{"compound": "Sc6AlInN8", "space_group": "Pm", "method": "DFT (PBE)", "mean interatomic distance between indium and its 6 nearest neighbouring atoms [Å]": 2.301, "mean interatomic distance between aluminum and its 6 nearest neighbouring atoms [Å]": 2.180}